[rev-vdW-DF2] reaction Nb2Cl10(cr) = Nb2Cl10(g), molecular crystal, SG C2/m, 3 f.u./primitive cell (remark: this method missed its lab check on differences between like compounds; probably too high, as the crystal has no thermal expansion or disorder): subl. entropy (298 K, 1 bar) = 209 J/(mol K)
[r2SCAN-D4//ωB97X-D3(BJ)] reaction MgBr(NH2)(g) + e⁻ → Mg(NH2)⁺(g) + Br⁻(g) + e⁻ (remark: not checked against measurements): thermochemical threshold E_th(0 K) = 8.06 eV
[transition-state theory with Eckart tunneling on PW6B95-D3(BJ)//ωB97X-D3(BJ) (ωB97X-V for some structures)] metathesis reaction MoF6 + AlI3 → MoF5I + AlFI2 in the gas phase (remark: not checked against measurements; overstated, as the saddle lies below the reactants): log₁₀ of the rate coefficient in cm³ molecule⁻¹ s⁻¹ at 100 °C in the high-pressure limit = -12.7, log₁₀ of the rate coefficient in cm³ molecule⁻¹ s⁻¹ at 200 °C in the high-pressure limit = -13.1, log₁₀ of the rate coefficient in cm³ molecule⁻¹ s⁻¹ at 300 °C in the high-pressure limit = -13.4, log₁₀ of the rate coefficient in cm³ molecule⁻¹ s⁻¹ at 400 °C in the high-pressure limit = -13.6
[ωB97X-D3(BJ)] gaseous TiF2(NMe2)⁻, triplet, anion of: (dimethylamido)difluorotitanium (remark: a ground state's spin is unsure): Ti–F interatomic distance (central atom to ligand) = 1.890 Å, Ti–N interatomic distance = 2.019 Å, F–Ti–F angle = 130 degrees, F–Ti–N angle = 115 degrees
[transition-state theory on optB88-vdW//r2SCAN+rVV10] amorphous HfO2 with 6.7×10¹⁴ OH/cm², (cyclopentadienyl)tris(dimethylamido)hafnium adsorbed on a full inhibitor layer of ethanol (bound by EtOH + OH* → C2H5O* + H2O; 5.9 per nm²), less one molecule per cell,, lateral cell area 1.19 nm², under 10 Pa of gas (remark: not checked against measurements; one patch of a glass that a learned potential made; with estimated vibrations): log10 of the equilibrium fractional coverage of the molecular (non-dissociated) precursor state at 250 °C, ignoring its reactions = -4.6
[LAK on r2SCAN geometries] monoclinic β-Ga2O3 (C2/m) with 1.67% of the O atoms replaced by F (9.5×10²⁰ cm⁻³), periodically repeated neutral dopants, site with 3 Ga neighbors (1 tetrahedrally coordinated), r2SCAN lattice constants of the pristine host, site symmetry m, no SOC (remark: not checked against measurements; another form is close in energy, and other methods may prefer it): Fermi energy measured from the bottom of the conduction band in the dopant-free host with as many added electrons and a uniform neutralizing background = 1.026 eV
[ωB97M-V/SMD//B3LYP-D4] the aqueous cleavage of the As-O bond of As(OH)2-OAs(OH)2 (a cluster model of the native oxide of a III-V compound of As) by HF, 3 further explicit waters, etchant at 1 mol/L, direct path with no adduct (remark: this method missed its lab check): ΔG of the reactant complex vs. separated reactants (25 °C) = 21.5 kJ mol⁻¹, ΔG‡ relative to separated reactants (As–F forming, As–O breaking, 4 H transfers, 25 °C) = 75.4 kJ mol⁻¹, relative free energy of the product complex (PC) at 25 °C, with the sum of the isolated reactants set to zero = 8.5 kJ mol⁻¹
[PBE0-D3(BJ)//ωB97X-D3(BJ)] gas-phase ion-pair formation e⁻ + TeH(NHMe) → Te(NHMe)⁺ + H⁻ + e⁻ (remark: not checked against measurements; a ground state's spin is unsure): thermochemical threshold E_th(0 K) = 9.64 eV